DFT-HSE06 gives a thin film exposing the (001) face of Co₂Sc₃Zr₂ (≈15-Å-thick layer, indices in the ordered crystal's lattice basis) a computed band gap of 0.00 eV.
BEEF-vdW predicts that a Pb-for-Ga substitution in Ag₃Au₃Ga (P6₃/m, hexagonal) (1 of 4 replaced) has a substitution energy of 0.49 eV.
DFT-HSE06 gives a neutral Se-site vacancy (site 3 of 6) in Cd₅Hg₃Se₆Te₂ (P1, triclinic) (32-site supercell) a computed widest gap near the Fermi level of 1.240 eV and a computed gap between filled and empty levels of 1.240 eV.
r2SCAN+rVV10 gives CoO₂Rb₅Te (P4/mmm, tetragonal) a largest spin moment on one atom of 1.766 μB.
DFT-r2SCAN gives Au₃Rh₄Y₆Zn₃ (Amm2, orthorhombic) an energy of formation of -0.77 eV per atom.
MS0 gives a neutral Mo-site vacancy in Fe₄HfMo (F-43m, cubic) (24 atoms per supercell, pure elements as reference) (remark: doubtful) a defect formation energy of 1.75 eV.
DFT-r2SCAN gives a Ga-for-Ge substitution (site 2 of 5) in Ge₅SiSn₆ (P3m1, trigonal) (1 of 15 replaced) a substitution energy of -0.50 eV.
DFT-PBEsol predicts that the (001) facet of Ag₅In₄ (P-1, triclinic) (8.8 Å thick layer) has a density of states within about 0.2 eV of the Fermi level of 0.429 states/eV per atom.
DFT-PBEsol predicts that GaGeIn₂La₆ (F222, orthorhombic) has a volume of 28.7 Å³ per atom.
HISS predicts that the (11-20) facet of Br₃InSn (R3c, rhombohedral) (8.0 Å thick layer) (remark: doubtful: it includes the strain energy of another functional's geometry) has a surface energy of 0.04 J/m².
DFT-r2SCAN gives neutral Al on the Mg site in AlMgZr₂ (P4/mmm, tetragonal) (36 atoms per supercell, pure elements as reference) a defect formation energy of -0.69 eV.
DFT-HSE06 predicts that Hf₃Si₄Ti₃ (Amm2, orthorhombic) has a density of states within about 0.4 eV of the Fermi level of 0.525 states/eV per atom.
DFT-PBEsol predicts that the (10-10) facet of As₂GaIn₂Sb (P-3m1, trigonal) (6.8 Å thick layer) has a surface energy of 0.58 J/m².
DFT-PBEsol predicts that PtTaZn₂ (P4mm, tetragonal) has an elastic constant C13 of 136.9 GPa, an elastic constant C33 of 189.6 GPa, an elastic constant C44 of 111.9 GPa, a Poisson's ratio (Hill average) of 0.300, a longitudinal speed of sound in a polycrystal of 4.336 km/s and a transverse speed of sound in a polycrystal of 2.319 km/s.
HISS gives Mg7Zn (P-6m2) (remark: doubtful) a density of states within about 0.4 eV of the Fermi level of 0.268 states/eV per atom.
DFT-r2SCAN predicts that a Cd-for-Li substitution in K₅LiSb₂ (R-3m, rhombohedral) (1 of 4 replaced) (remark: doubtful) has a net spin moment of the cell of 0.250 μB and a largest spin moment on one atom of 0.019 μB.
DFT (LDA) gives SSe₂Sn₄Te (P4mm, tetragonal) a computed band gap of 0.00 eV.
SevenNet-0 (machine-learned potential) predicts that the (110) surface of ScNi2Sb (Fm-3m) (6.5 Å film) has a surface energy of 0.63 J/m².
DFT-PBEsol predicts that a W-for-Ti substitution in Ir₂Sn₃Ti₃ (P-62m, hexagonal) (1 of 9 replaced) has a substitution energy of 1.97 eV.
BEEF-vdW gives a thin film exposing the (100) face of Au₄GaHf (t_film ≈ 7 Å, surface ∥ parent {110}_tet) a work function of 4.89 eV.
DFT-PBEsol gives a neutral Au-site vacancy in AuSiY (P-6m2, hexagonal) (36 atoms per supercell, pure elements as reference) (remark: doubtful: it relaxed to a cell whose proportions differ from the given one's by over 8%) a defect formation energy of 2.15 eV.
PET-OMat-S (machine-learned potential) gives the (110) facet of Ca₂InPd (P4/mmm, tetragonal) (9.9 Å thick layer) a surface energy of 0.61 J/m².
DFT-r2SCAN predicts that neutral Sn on the Pd site (site 3 of 4) in BiPd₉Sn₂ (P4/mmm, tetragonal) (24-site supercell) has a mean outward shift of the defect site's first shell of neighbours of -0.007 Å and a largest shift of a host atom of 0.028 Å.
r2SCAN+SOC gives the (010) facet of Ba₃Ge₂In₂ (Immm, orthorhombic) (10.1 Å thick layer) (remark: doubtful: it includes the strain energy of another functional's geometry) a surface energy of 0.69 J/m².